optB88-vdW on rev-vdW-DF2 geometries run on clean Pt(111), ordered monolayer of the phosphonic acid C4H11O3P (R-PO(OH)2 → RPO3H* + ½ H2, R = butyl), 3.75 molecules/nm², 1 per cell (remark: this kind of calculation missed its lab check; such changes were mostly too negative; noisy by about 0.05 eV) finished: work-function modification Δϕ due to the coating = -1.76 eV
rev-vdW-DF2//r²SCAN+rVV10 run on α-cristobalite SiO2(101) with a single-silanol density of 4.9 nm⁻², reaction O-H* + GeCl4 + H2O → O-GeCl3* + HCl + H2O (first ligand exchange), computational cell spanning 1.63 nm^2 (remark: r2SCAN+rVV10 missed its lab check on barriers; a higher saddle may lie on the way; a lower path may exist) finished: E_act (adsorbed reactants → TS) = 0.67 eV, barrier height measured from the separated reactants = -0.48 eV, reverse reaction barrier, measured from an intermediate = 0.32 eV, overall barrier Eb (biggest climb from any state to a downstream state, up to and including desorption) = 1.30 eV
rev-vdW-DF2 run on hexagonal 4H-SiC(0001) with one OH per top-layer Si, ordered monolayer of the aminosilane C15H36N2Si (O-H* + R-SiMe2(NMe2) → O-SiMe2R* + HNMe2, R = 11-aminoundecyl), 2.04 molecules/nm², 1 per cell (remark: this kind of calculation missed its lab check; on the hexagonally stacked one of this polytype's two terraces; such tilts were far too large) finished: θ_tilt of the chains (vs surface normal) = 66 degrees
r²SCAN run on Mo3Si in Pm-3n, Cr3Si prototype, [111] tensile loading, all other stresses zero finished: E_strain at tensile strain ε = 1% = 1.4 meV/atom, E_strain at tensile strain ε = 2.5% = 8.4 meV/atom, E_strain at tensile strain ε = 5% = 32.2 meV/atom, E_strain at tensile strain ε = 7.5% = 69.0 meV/atom, E_strain at tensile strain ε = 10% = 116.5 meV/atom, E_strain at tensile strain ε = 12.5% = 172.3 meV/atom
transition-state theory on HSE06-D3(BJ)//r²SCAN+rVV10 run on otherwise clean silicon (001) surface with (2×1) terraces separated by rebonded SB steps, reaction Cl* + H* → HCl(g) (recombinative desorption) at the two atoms of the upper terrace's last dimer (Ge-Cl and Ge-H), 4.73 nm² simulation cell (remark: r2SCAN+rVV10 missed its lab check on barriers; a structure isn't fully relaxed; the products lie above the transition state; the saddle may be that of another motion; the steps were kept buckled, though a level form with spins is lower in some methods) finished: lg(k/s⁻¹) at 400 °C = 1.0, lg(k/s⁻¹) at 600 °C = 4.1, lg(k/s⁻¹) at 800 °C = 6.1, lg(k/s⁻¹) at 1000 °C = 7.4
DD-PBE0 on HSE06 geometries run on monoclinic HfO2, Sn–Sr defect pair (SnHf–SrHf), charge -1, spin 1/2, about C1 symmetry, nucleus: Sn with 6 O at 1.99 to 2.14 Å, part of the defect, 2.78 Å from the atom with the most spin (remark: this charge is never the stable one; the isotropic part lacks core polarization) finished: Fermi contact term of the ¹¹⁹Sn hyperfine interaction = 108 MHz, ¹¹⁹Sn dipolar hyperfine coupling T (A∥ = a_iso + 2T) = 4.54 MHz
binary-encounter-Bethe (BEB) theory on G0W0 levels//ωB97X-D3(BJ) run on gaseous SiBr(NMe2)3, name: bromotris(dimethylamino)silane (remark: this method missed its lab check) finished: peak electron-impact TICS = 33.3 Å²
PBEsol on HSE06 geometries run on orthorhombic Hf0.5Zr0.5O2(100) on amorphous SiO2, O vacancy with added N (charge +5; 1.0 Å into the amorphous SiO2 from the interface; nearest its centre are N at 0.0 Å, O at 1.2 Å and O at 1.3 Å) in a stack (remark: atoms' shifts narrowly missed their lab check; one small model of the interface; the alloy is an ordered stand-in; includes a wider rearrangement of the stack; atoms move off their sites; the passivant doesn't stay bonded at the defect) finished: defect-induced initial-state O 1s binding-energy shift for one atom 3.1 Å from the defect center (lower-valued of 2 site types at that distance) = 0.98 eV, defect-induced initial-state O 1s binding-energy shift for one atom 3.1 Å from the defect center (higher-valued of 2 site types at that distance) = 1.74 eV, defect-induced O 1s core-level binding-energy shift without final-state effects, for an individual atom 3.3 Å from the defect centre = 1.10 eV, defect-induced Zr 3d core-level binding-energy shift without final-state effects, for an individual atom 3.3 Å from the defect centre = 1.13 eV, defect-induced Hf 4f core-level binding-energy shift without final-state effects, for an individual atom 3.3 Å from the defect centre = 0.99 eV, defect-induced Si 2p core-level binding-energy shift without final-state effects, for an individual atom 3.3 Å from the defect centre = 1.26 eV